First-principles data

When Mo2CeO7 (I4/mmm, no. 139) is calculated with r²SCAN+U, the density is 5.84 g/cm³, the energy above competing phases is 104 meV/atom and the states at Fermi level is 0.29 per eV per atom. When Sn2AuNi2Sb2 (R-3m, no. 166) is calculated with DFT (r2SCAN), the density is 9.32 g/cm³, the energy above competing phases is 60 meV/atom, the cohesive energy is 3.61 eV/atom and the states at Fermi level is 0.44 per eV per atom. When MnBe2La2O7 (P21212, no. 18) is calculated with r²SCAN+U, the density is 5.24 g/cm³ and the energy above competing phases is 95 meV/atom. When ZrFeAs (P-62m) is calculated with DFT (LDA), the density is 8.53 g/cm³ and the states at Fermi level is 0.91 per eV per atom. When GeBrCl (Cmc21, no. 36) is calculated with rev-vdW-DF2, the density is 3.66 g/cm³. When Fe3CoBa4O11 (I4mm, no. 107) is calculated with DFT (r2SCAN), the density is 6.32 g/cm³ and the cohesive energy is 5.25 eV/atom. We ran r²SCAN+U on OsAlMn2O6 (P21/c, no. 14) and found that its density is 7.04 g/cm³ and its energy above competing phases is 50 meV/atom. When YCo5 (Cmmm) is calculated with DFT (r2SCAN), the density is 7.66 g/cm³, the energy above competing phases is 14 meV/atom, the cohesive energy is 4.71 eV/atom and the states at Fermi level is 0.82 per eV per atom. As measured, YCo5 (hexagonal, P6/mmm) has a density of 7.69 g/cm³.